{"formula": "CH₃CH(CH₃)CH₃(ads) on NiAl(100) with Al termination", "xc": "detailed balance with unit sticking on r²SCAN+rVV10//rev-vdW-DF2", "remark": "the same calculation in rev-vdW-DF2 missed its lab check on binding energies", "common logarithm of the desorption rate coefficient k_des in s⁻¹ at 200 °C": 11.4, "common logarithm of the desorption rate coefficient k_des in s⁻¹ at 300 °C": 11.9, "common logarithm of the desorption rate coefficient k_des in s⁻¹ at 400 °C": 12.3}
{"formula": "ruthenium monosilicide (RuSi)", "sg": "Pm-3m", "case": "Y diffusion via vacancies, Si sublattice, paired with V_Si, rich limits at the elemental references or the onset of spontaneous vacancy formation, other compounds not considered", "xc": "RPBE on r²SCAN geometries", "remark": "the same calculation in r2SCAN missed its lab check; diffusion in real samples may be far faster", "activation energy of diffusion with equilibrium vacancies, Ru-rich [eV]": 2.29, "activation energy of diffusion with equilibrium vacancies, Si-rich [eV]": 2.76}
{"formula": "4H-silicon carbide", "sg": "P6₃mc", "case": "Ti–C defect pair (Ti_{Si}–Cᵢ), 4H polytype, charge +1, spin 1/2, on the quasi-cubic site of Si, about Cs symmetry, nucleus: C with 1 C at 1.29 Å, 1 Si at 1.78 Å and 1 Ti at 2.07 Å, part of the defect, 1.29 Å from the atom with the most spin", "xc": "r²SCAN on HSE06 geometries", "remark": "this charge is never the stable one", "N↑ − N↓ in the atom's Voronoi cell [electrons]": 0.128}
{"formula": "bilayer of a-Al₂O₃ on top of a-In₃GaZn₂O₈", "case": "O atom (bonded to 3 Al at 1.77 to 1.87 Å; 2.5 Å from the defect's centre; 2.7 Å into the amorphous Al2O3 from the interface) at an O vacancy (charge 0; 3.3 Å into the amorphous Al2O3 from the interface) in a stack", "xc": "r²SCAN ΔSCF on HSE06 geometries", "remark": "atoms' shifts narrowly missed their lab check; one small model of the interface", "O 1s core-level shift (CLS) referenced to the same atom in the defect-free cell [eV]": -0.12}
{"formula": "(10-10) facet of β-Si₃N₄, bare before replacement of 2 N by 3 O at 6.0 nm⁻²", "case": "recoil ejection of SiO from the surface, outward kick normal to the surface on all of SiO including shared ligands, 3 Si-O and 1 O-Si bonds to the surface, Si 2.42 Å below the highest atom, A = 1.32 nm², T = 0 K", "xc": "HSE06 on r²SCAN geometries", "remark": "not checked against measurements", "unrelaxed removal energy of neutral SiO (all atoms fixed) [eV]": 17.57}
{"formula": "bare Au(111) substrate", "case": "ordered monolayer of the alkyne C12H5F17 (R-C≡CH → RCC* + ½ H2, R = 1H,1H,2H,2H-perfluorodecyl)", "xc": "BEEF-vdW on rev-vdW-DF2 geometries", "remark": "not checked against measurements; without the herringbone reconstruction; a small difference, which magnifies errors", "differential reaction energy per molecule from 2.29 to 2.75 molecules/nm² (negative = favorable) [eV]": -0.2, "differential reaction energy per molecule from 2.75 to 3.43 molecules/nm² (negative = favorable) [eV]": -0.9}
{"formula": "amorphous Ga₂O₃ (a-Ga₂O₃)", "case": "O atom (bonded to 2 Ga; 3.36 Å from the defect) at an O vacancy (charge +2; the missing O was bonded to 3 Ga; nearest metals Ga at 2.3 Å, Ga at 2.3 Å, Ga at 2.5 Å, Ga at 3.1 Å and Ga at 3.1 Å)", "xc": "LAK on r²SCAN geometries", "remark": "such values missed their lab check; a learned potential made the glass", "¹⁷O NMR quadrupolar coupling parameter C_Q [MHz]": 5.60}
{"formula": "IrCp(CO)2 adsorbed on Ir(111) precovered with 1.9 (Cp) per nm²", "case": "A = 1.61 nm²", "xc": "rev-vdW-DF2", "remark": "an adsorbate's ring lies on the surface, and has nearly left its metal; the layer has a lower arrangement that the search missed", "shortest Ir-Ir bond length at the adsorbate/surface interface [angstrom]": 2.57, "minimum bond length from adsorbed-species carbon to surface iridium [angstrom]": 1.99, "longest C-C bond length in the adsorbate [angstrom]": 1.52, "longest Ir-C bond length in the adsorbate [angstrom]": 2.13, "longest C-O bond length in the adsorbate [angstrom]": 1.20}
{"formula": "PtF₆ on Pt(111)", "xc": "rev-vdW-DF2", "remark": "this method missed its lab check", "adsorption energy E_ads (negative = bound) [eV]": -3.24, "formation energy relative to Pt(s), HF(g) and H₂(g) [eV]": 5.33}
{"formula": "an O vacancy in amorphous In-Ga-Zn oxide (In:Ga:Zn = 1:1:2)", "case": "162-atom sample no. 4", "xc": "HSE06 + transition-state theory with r²SCAN prefactors", "remark": "a learned potential made the glass; not checked against measurements; corrected for the glass's own relaxation", "Ea(D) of the defect (q = +2, 100–400 °C) [eV]": 1.16, "log₁₀(D₀ / cm² s⁻¹) for charge state +2, 100–400 °C": -2.1}
{"formula": "non-crystalline InGaZnO₄", "case": "reaction In-O + HBr → In-Br + H-O of one molecule with one In-O bond, attack at In in 6-fold O coordination, breaking a typical 2.08 Å bond to O, which has 2 Ga and 2 In nearest neighbors and bond angles of 104°, 122° and 131° with that bond", "xc": "r²SCAN on r²SCAN+rVV10 geometries", "remark": "the same calculation in r2SCAN+rVV10 missed its lab check on reaction energies; a learned potential made the glass; other bonds change too; the search is unsure in glasses with a metal; the molecule falls apart with no barrier; the attacked bond doesn't fully break", "product-state energy with the free molecule plus empty glass as the zero of energy (negative = more stable) [eV]": 1.93}
{"formula": "H-terminated Si(100)-(2×1) with one H per dimer atom", "case": "reaction Si-H* + Ni(acac)2 → Si-Ni(acac)* + Hacac (ligand exchange on a hydrogen-ended surface), surface supercell of 1.18 nm²", "xc": "r²SCAN+rVV10", "ZPE contribution to the adsorption energy of the precursor state before reaction [eV]": -0.01, "zero-point vibrational energy (ZPVE) correction to the reaction energy between separated reactants and separated products [eV]": 0.04}
{"formula": "bcc tungsten", "case": "Mo–vacancy defect pair (Mo_{W}–Vac_{W}), at the global minimum of its migration energy profile", "xc": "r²SCAN", "remark": "a rival form or path lies close; the same calculation in PBEsol missed its lab check", "one third of the trace of the isotropic elastic dipole tensor, Tr(P)/3 (positive if the defect expands the lattice) [eV]": -11.4}
{"formula": "amorphous In-Ga-Zn-O (In:Ga:Zn = 1:4:1)", "case": "O atom (bonded to 1 In and 2 Ga at 1.85 to 2.11 Å) (the higher in coupling of 2 such), sample 7, generated by quenching, no defect introduced", "xc": "r²SCAN with semicore states", "remark": "such values missed their lab check; a learned potential made the glass", "¹⁷O NMR quadrupolar coupling parameter C_Q [MHz]": 5.60}
{"formula": "vapor-phase conversion of SiH₂ClCH₃ and Al(CH₃)₃ into SiH₂(CH₃)₂ and Al(CH₃)₂Cl by exchange of ligands", "xc": "PBE0-D3(BJ)//ωB97X-D3(BJ)", "remark": "not checked against measurements", "ΔrH(298 K) [kJ mol⁻¹]": -74.0}
{"formula": "monoclinic hafnium dioxide", "case": "In–In defect pair (In_{Hf}–In_{Hf}), charge -1, spin 1/2, about C1 symmetry, nucleus: Hf with 7 O at 2.01 to 2.26 Å, 3.65 Å from the atom with the most spin", "xc": "PBEsol on HSE06 geometries", "remark": "this charge is never the stable one", "N↑ − N↓ in the atom's Voronoi cell [electrons]": -0.002}